Computed values

r²SCAN run on gallium zinc oxide (amorphous, 1 Ga per 1 Zn), Zn atom (bonded to 4 O; 2.96 Å from the defect) at an O vacancy (charge +2; the missing O was bonded to 2 Ga and 1 Zn; nearest metals Ga at 1.6 Å, Ga at 2.0 Å, Zn at 2.0 Å, Zn at 3.0 Å and Zn at 3.4 Å) (remark: such values missed their lab check; a learned potential made the glass; includes a lasting rearrangement of the glass) finished: ⁶⁷Zn quadrupole coupling constant (C_Q) = 20.7 MHz, EFG asymmetry parameter η = 0.34